First-principles data

ωB97X-D3(BJ) predicts that gaseous AsBr⁻ (doublet, anion of: arsenic monobromide) has a Hirshfeld charge on the As atom of -0.61 e, a Hirshfeld charge on the Br atom of -0.39 e, a Hirshfeld spin population on the As atom of 0.92 and a Hirshfeld spin population on the Br atom of 0.08.